[MS-PBEl] In3PdRh2Zr3 (P-62m): electronic DOS in a window of about ±0.4 eV centered on the Fermi energy = 0.495 states/eV per atom